Simulation summary

r2SCAN+U shifted to the HSE06 gap gives LiScVO4 [Imma, #74] a direct-transition absorption onset at α = 1 × 10⁴ cm⁻¹ of 3.18 eV, a computed absorption edge offset above E_g of 0.56 eV, a direct-transition absorption onset at α = 10 × 10⁴ cm⁻¹ of 4.71 eV, an α_direct at λ = 589 nm of 0.00 per μm and a limiting efficiency of a 0.5-micrometre-thick solar cell based on the direct absorption spectrum of 1.4 %. r2SCAN+rVV10 shifted to the HSE06 gap predicts that C16H10BrNO3 [P-1, #2] has a direct-transition absorption onset at α = 1 × 10⁴ cm⁻¹ of 2.85 eV, a computed absorption edge offset above E_g of 0.14 eV, a direct-transition absorption onset at α = 10 × 10⁴ cm⁻¹ of 2.95 eV, an α_direct at λ = 589 nm of 0.00 per μm and a limiting efficiency of a 0.5-micrometre-thick solar cell based on the direct absorption spectrum of 6.1 %.